1. hexagonal Lu3NiGa5 (P-62m), under uniaxial strain of -1% in the [0001] direction: PBE lattice constant a 6.805 Å, lattice constant c 4.134 Å, density 9.336 g/cm³, mean distance to the nearest neighbour 2.679 Å, shortest distance from Lu to its first shell of neighbours 2.773 Å, longest distance from Lu to its first shell of neighbours 3.573 Å
2. rhombohedral Sn4GeS3Te2 (R3m), +1% (0001) biaxial strain: PBE lattice constant a 4.269 Å, lattice constant c 52.00 Å, density 5.457 g/cm³, mean distance to the nearest neighbour 2.915 Å, shortest distance from S to its first shell of neighbours 2.750 Å, longest distance from S to its first shell of neighbours 3.064 Å
3. orthorhombic ZrVMn (Imma): PBE lattice constant a 5.059 Å, lattice constant b 5.176 Å, lattice constant c 7.073 Å, density 7.070 g/cm³, mean distance to the nearest neighbour 2.658 Å
4. orthorhombic Zr3HfO8 (Amm2), under uniaxial strain of -2% in the [100] direction: PBE lattice constant a 3.543 Å, lattice constant b 7.317 Å, lattice constant c 10.56 Å, density 7.039 g/cm³, mean distance to the nearest neighbour 2.066 Å, shortest distance from Zr to its first shell of neighbours 2.059 Å